DFT results

ordered Si0.5Ge0.5 (R3m) by GGA-PBEsol → volume per atom 21.4 A^3/atom
O5Sr2Y2 (P4/mmm) by GGA-PBEsol → volume per atom 16.6 A^3/atom